short-circuited CoSi₂(001)/Hf₀.₅Zr₀.₅O₂(001)/CoSi₂(001) capacitor with a ferroelectric Pca2_1 film and Si-terminated electrodes, 8 cation planes thick, ordered alloy, fluorite-type CoSi2 strained to fit the film, abrupt single-domain model, polarization counted from cubic fluorite, with 1/2 N added for each outermost cation at its top interface, at the bottom electrode / PBEsol on r2SCAN+rVV10 geometries (remark: the same calculation in r2SCAN+rVV10 missed its lab check; the electrode is strained by up to 5.1%; includes any change in the interface's bonding) / change in electron barrier height on polarisation reversal (pointing away from the electrode minus towards it): -0.08 eV
amorphous SiOCN with 11% H (modelled as Si40O40N18C10H14), reaction Si-N + CH3OH → Si-OCH3 + H-N of one molecule with one Si-N bond, at one 1.78 Å bond picked as typical, with the attacked Si bonded to 1 O, 2 N and 1 C, and the leaving N to 3 Si at angles of 109° and 126° to the bond / r2SCAN+rVV10 (remark: the glass is a bond-switching model) / zero-point energy correction to the pre-reaction complex energy (relative to the free gas and the empty glass): 0.10 eV
Si, In-C pair (In_Si–C_Si), charge 0, spin 1/2, about Cs symmetry, nucleus: Si with 4 Si at 2.34 to 2.36 Å, 2.34 Å from the atom with the most spin, mean of 2 alike / HSE06 hybrid DFT (remark: the cell is far too small for this state) / net unpaired spin inside the atomic Voronoi polyhedron: 0.030 electrons / net p-electron spin within the atom's projector augmented-wave sphere: 0.012 electrons / d-projected spin magnetization within the atom's PAW sphere: 0.002 electrons
N diffusion in Ir (bulk) / RPBE (remark: the same calculation in r2SCAN missed its lab check) / sum of migration energy and any defect formation energy: 2.01 eV
wurtzite AlN (P63mc), B on Al's site next to Ga on Al's site, charge +1, spin 1/2, about C1 symmetry, nucleus: B with 3 N at 1.52 to 1.53 Å, part of the defect, 2.7 Å from the atom with the most spin / DD-PBE0 on HSE06 geometries / isotropic component of the boron-11 hyperfine interaction: -0.78 MHz / ¹¹B anisotropic hyperfine constant b (A∥ = a + 2b): 0.77 MHz / ¹¹B quadrupolar coupling constant CQ: 3.73 MHz / net unpaired spin inside the atomic Voronoi polyhedron: 0.002 electrons
the reaction MoOF4* → MoOF3* + F* on Mo(110) precovered with 10.7 H per nm², 1.12 nm² cell / rev-vdW-DF2 (remark: the saddle is mainly another motion than the bond's breaking) / transition-state Mo–F bond length for the bond being broken: 3.25 Å / abs(ν_imag) at the TS, rigid slab: 155 cm⁻¹ / net Bader charge of the adsorbate at the transition state: -1.92 e / change in forward activation energy on including zero-point energy: -0.03 eV
Ta2N (P-31m), Fe on N's site, the lowest of the inequivalent sites, rich limits set by the pure elements or spontaneous vacancies, ignoring other compounds / PBEsol on r2SCAN geometries (remark: not checked against measurements) / solution energy of Fe under Ta-rich conditions, relative to bulk Fe: 3.09 eV / solution energy of Fe under N-rich conditions, relative to bulk Fe: 6.26 eV
Si2Cl6 adsorbed on fluorinated rutile TiO2(110), with 5.2 terminal F and 5.2 bridging F per nm², coverage 0.87 per nm², intact / r2SCAN+rVV10 (remark: not checked against measurements; depends on the slab's thickness; the surface is metastable, as it has a lower form; at best metastable, as a reacted form is lower in r2SCAN+rVV10) / adsorption energy, defined as E(adsorbate/surface) − E(surface) − E(free adsorbate): -0.53 eV
CHf (Fm-3m), Fe on the Hf site / r2SCAN meta-GGA / Bader charge on Fe: 1.14 e / local magnetic moment on Fe: 2.76 Bohr magnetons / relaxation volume ΔV_rel: -5.8 Å3 / closest Fe-C contact: 2.26 Å
bond scission step MoN(CO)₂* → Mo(CO)₂* + N* on the Mo/N-terminated (001) facet of β-Mo₂N / harmonic transition-state theory on RPBE//rev-vdW-DF2 / log10 k_fwd (s⁻¹) at 200 °C: 5.2 / log10 k_fwd (s⁻¹) at 300 °C: 6.7 / log10 k_fwd (s⁻¹) at 400 °C: 7.7
reaction SiO* → O* + Si* on Si-terminated Mo3Si(110) precovered with 11.8 O per nm², 1.35 nm² cell / harmonic transition-state theory on rev-vdW-DF2 (remark: this method missed its lab check on clean surfaces' barriers; the layer has a lower arrangement that the search missed; the barrier may be too high, as the path starts above the reactants' lowest state; the saddle has no imaginary mode on a rigid slab; the surface itself rearranges; the layer rearranges into a higher form than its reference, and a lower one may exist; any barrier to entering the layer is left out) / common logarithm of the reaction probability per surface collision from the gas phase at 300 °C, layer blocking not included: 0.0
amorphous Al₂O₃ on an amorphous SiO₂ substrate, Al atom (bonded to 3 O at 1.68 to 1.79 Å and 1 H at 1.69 Å; bonded to the added H; 1.2 Å into the amorphous Al2O3 from the interface) at an O vacancy with added H (charge +1; 1.1 Å into the amorphous Al2O3 from the interface) in a stack / PBEsol ΔSCF on HSE06 geometries (remark: atoms' shifts narrowly missed their lab check; one small model of the interface; the frozen core made Al's shifts 12% off in test molecules) / ΔEB(Al 2p) relative to the same atom in the defect-free system: 0.56 eV / initial-state part of the defect-induced Al 2p BE shift (same atom, with vs. without the defect): 0.75 eV / final-state contribution to the Al 2p core-level shift relative to the same atom without the defect: -0.19 eV
a-InGaZnO (In:Ga:Zn = 1:4:1), Ga atom (bonded to 4 O; to 6 O without the defect; 2.00 Å from the defect) at an O vacancy (charge 0; the missing O was bonded to 3 Ga; nearest metals Ga at 1.4 Å, Ga at 1.7 Å, Ga at 2.0 Å, Ga at 3.3 Å and Ga at 3.7 Å) / LAK on r2SCAN geometries (remark: such values missed their lab check; a learned potential made the glass; includes a lasting rearrangement of the glass) / quadrupole interaction constant C_Q of the ⁷¹Ga nucleus: -12.2 MHz
a-In-Zn-O (cation ratio In:Zn = 2:1), O atom (bonded to 2 In and 2 Zn at 1.95 to 2.20 Å), defect-free, quenched sample 5 / r2SCAN with semicore states (remark: such values missed their lab check; a learned potential made the glass) / ¹⁷O quadrupolar coupling constant C_Q: -2.00 MHz
rearranged bare β-Si₃N₄(0001) after hydrogen adsorption to a coverage of 18.7 nm⁻², 1.50 nm² cell / HSE06//r2SCAN+rVV10 (remark: a rebuilt layer, which a real surface needn't reach) / change in vacuum level on surface modification, aligned to the potential in the slab interior: -1.28 eV
hydroxylated (0001) slab of wurtzite ZnO (bridging OH: 5.6 nm⁻²), surface Zn atom (bonded to 3 O, and to N of the adsorbate; 1.3 Å below the adsorbate-free surface's top heavy atom) beside intact adsorbed HNMe2, coverage 0.92 per nm² / r2SCAN ΔSCF on r2SCAN+rVV10 geometries (remark: the slab has an unscreened polarization field; the slab's own field lowers the top's lines by roughly 0.2 eV against the substrate's; a bond of the surface opens) / Zn 2p3/2 CLS relative to the substrate component: 0.21 eV / initial-state contribution to the Zn 2p3/2 core-level shift relative to the substrate peak: 0.18 eV
wurtzite Zn0.67Mg0.33O with S on 4.17% of the anion sites, stress-free, one quasi-random Zn32Mg16O46S2 cell, lowest unconstrained path found for polarization reversal in 48 formula units / DFT-LDA (remark: not checked against measurements) / polarisation switching barrier: 59.0 meV per formula unit
α-cristobalite SiO2(101) with 4.9 single silanols per nm², reaction O-SnMe(NMe2)2* + NH3 → O-SnMe(NH2)(NMe2)* + HNMe2 (co-reactant's ligand exchange; following O-H* + SnMe(NMe2)3 → O-SnMe(NMe2)2* + HNMe2; the grafted Sn is bonded to one O of the surface), 1.63 nm² cell / HSE06-D3(BJ)//r2SCAN+rVV10 with a CCSD(T) cluster correction (remark: r2SCAN+rVV10 missed its lab check on barriers; a barrierless path may exist) / barrier height ΔE‡ referenced to the adsorbed reactant state: 0.57 eV / transition state energy ETS referenced to the non-interacting reactants: -0.07 eV / reverse activation barrier Ea,r with respect to the adsorbed products: 0.78 eV / effective barrier with desorption included (largest climb from any state to a later one along the reaction path): 0.90 eV
Cu-for-Al substitution at the NiAl(110)‖bcc-Ta(110) coincidence interface, one solute atom per 0.70 nm², matched at 2:3 surface cells, rotated by 0°, Ta strained by 0.1% and 0.1% / DFT (PBEsol) (remark: the same calculation in r2SCAN missed its lab check; an idealized interface, with no sites tried inside the Ta; the conductor would break within itself first) / Rice-Wang change in work of separation per solute atom, solute on the NiAl fracture surface (negative if embrittling): 0.22 eV
one Pd atom adsorbed on θ-TaN(0001) with NH occupying every site of the next N layer / transition-state theory on RPBE with rev-vdW-DF2's prefactor (remark: the same calculation in r2SCAN+rVV10 missed its lab check on barriers; an idealized termination; only a scale, as the barrier is under 3 kT) / per-path rate constant for hopping in the lowest-barrier direction at 25 °C: 3.4e+11 s⁻¹ / per-path rate constant for hopping in the lowest-barrier direction at 100 °C: 4.4e+11 s⁻¹ / per-path rate constant for hopping in the lowest-barrier direction at 250 °C: 6e+11 s⁻¹ / per-path rate constant for hopping in the lowest-barrier direction at 400 °C: 7.1e+11 s⁻¹
a-InGaZnO (In:Ga:Zn = 3:2:1), O atom (neighbours Zn at 1.91 Å (which has 4 O), In at 2.16 Å (5 O), In at 2.24 Å (6 O), In at 2.33 Å (6 O)), defect-free, quenched sample 2, 1 eV broadening, energy scale calibrated to ZnO's measured peak / LAK with a full core hole on r2SCAN geometries (remark: not checked against measurements; a learned potential made the glass) / cross section at the 1st of 2 maxima in the O K-edge NEXAFS spectrum: 1.24 Mb / oxygen K-edge photoabsorption cross section at peak 2 of 2: 0.82 Mb
rutile SnO2 (P42/mnm), In on Sn's site next to In on Sn's site, charge -1, spin 1/2, about Cs symmetry, nucleus: Sn with 6 O at 2.03 to 2.07 Å, 4.68 Å from the atom with the most spin / HSE06 hybrid DFT / net unpaired spin inside the atomic Voronoi polyhedron: -0.001 electrons
amorphous InGaZnO4 of low density (4.75 g/cm³), O atom (neighbours In at 2.08 Å (which has 5 O), In at 2.16 Å (6 O), In at 2.17 Å (5 O)), defect-free, quenched sample 5, 1 eV broadening, energy scale calibrated to ZnO's measured peak / r2SCAN with half a core hole (remark: such values missed their lab check; a learned potential made the glass) / rising-edge energy at 0.25 Mb in the O K-edge absorption spectrum: 530.54 eV / normalized first moment of the O K-edge XAS spectrum over 528–548 eV: 538.28 eV / X-ray absorption peak energy Ep (O K edge, 1st of 2 peaks): 532.1 eV / O K-edge NEXAFS peak energy (2nd peak out of 2): 539.3 eV
gas-phase conversion of TaBr₄F to TaBr₃F₂ via protonolysis by HF with release of HBr / ωB97X-D3(BJ) / newly formed Ta–F bond distance in product 1: 1.87 Å / MBO of the newly formed Ta–F bond in product 1: 1.07 / Hirshfeld charge of Ta in the first product: 0.65 e / H-Br bond length in the second product (bond formed by the reaction): 1.42 Å / H-Br Mayer BO (bond formed, product 2): 0.99
a-In-Zn-O (cation ratio In:Zn = 5:1), In atom (neighbours O at 2.07, 2.10, 2.12, 2.14 and 2.19 Å; nearest metal In at 3.14 Å; 2.56 Å from the defect) at interstitial H (charge +1; as a hydroxyl; nearest metals Zn at 2.5 Å, In at 2.6 Å, In at 2.6 Å, In at 3.0 Å and Zn at 3.2 Å) / r2SCAN meta-GGA (remark: not checked against measurements; a learned potential made the glass; without the cell's charged background, about 0.2 eV higher per unit of positive charge; with the core hole its sign may differ) / In 1s binding energy shift in the initial-state approximation, relative to the In mean in the pristine film: 0.14 eV / initial-state In 1s core-level binding energy shift relative to the same atom in the defect-free structure: 0.39 eV
CoSi₂ (Fm-3m), H interstitial defect, another low site, H next to 2 Si and 2 Co, 1.33 Å from the nearest ideal Si site / PBEsol on rescaled r2SCAN geometries (remark: not checked against measurements) / energy relative to the most stable r2SCAN site (H with 1 Co neighbors) excluding zero-point energy: 0.28 eV
amorphous Nb2O5, reaction Nb-O + CH3OH → Nb-OCH3 + H-O of one molecule with one Nb-O bond, at one 1.8 Å bond picked for a low product, with the attacked Nb bonded to 5 O, and the leaving O to 2 Nb at an angle of 142° to the bond / r2SCAN on r2SCAN+rVV10 geometries (remark: not checked against measurements; a learned potential made the glass; other bonds change too; the search is unsure in glasses with a metal) / ΔE(free molecule + empty glass → pre-reaction complex): -0.04 eV
amorphous Ga-Zn oxide (Ga:Zn = 2:1), O atom (neighbours Ga at 1.84 Å (which has 3 O), Zn at 1.86 Å (3 O), Zn at 1.93 Å (4 O); 2.34 Å from the defect) at an O vacancy (charge 0; the missing O was bonded to 2 Ga and 1 Zn; nearest metals Ga at 1.5 Å, Ga at 1.6 Å, Zn at 2.4 Å, Zn at 3.1 Å and Ga at 3.2 Å) / r2SCAN with a full core hole (remark: such values missed their lab check; a learned potential made the glass) / E_onset(with defect) − E_onset(without defect) for the same atom's O K-edge absorption: -0.12 eV / shift in the center of gravity of the O K-edge absorption relative to the same atom without the defect: -0.01 eV
cleavage of SiH₂Cl₂* into SiH₂Cl* and Cl* on CsCl-structured RuSi(110) with Ru/Si termination and 14.4 preadsorbed Si per nm², 0.97 nm² cell / RPBE//rev-vdW-DF2 (remark: it binds differently on the clean surface) / ETS(covered) − ETS(clean), both relative to the gas phase: 1.20 eV
Ga substituting for Hf near the a-HfO₂/a-In₃GaZn₂O₈ interface, 5.8 Å into the amorphous HfO2 from interface 2, at a site bonded to 6 O / TASK (remark: one site in one model; involves a charge at which the stack's own anions bond to each other; the same calculation in HSE06 missed its lab check) / +1/-1 trap level above the valence band edge of amorphous In₃GaZn₂O₈: 0.35 eV
the reaction Pt(CH3)3(Cp)* → Pt(cyclo[CCHCHCHCH])(CH3)3* + H* on Si-terminated PtSi(011) (axes b < a < c) precovered with 15.8 Si per nm², 1.58 nm² cell / RPBE//rev-vdW-DF2 (remark: the search may have missed a lower arrangement of the layer; the barrier may be far too high, as the top wasn't joined to the reactant; no saddle, as the path falls straight to the products) / barrier along the proposed path, relative to the gas-phase reactant: 1.25 eV
gaseous RuH2(PF3)4, name: dihydridotetrakis(trifluorophosphine)ruthenium / binary-encounter-Bethe (BEB) theory on G0W0 levels//ωB97X-D3(BJ) (remark: not checked against measurements) / Maxwellian electron-impact ionization rate coefficient at Te = 2 eV: 3e-16 m³/s / Maxwellian electron-impact ionization rate coefficient at Te = 3 eV: 2.9e-15 m³/s / Maxwellian electron-impact ionization rate coefficient at Te = 5 eV: 2.3e-14 m³/s / Maxwellian electron-impact ionization rate coefficient at Te = 10 eV: 1.4e-13 m³/s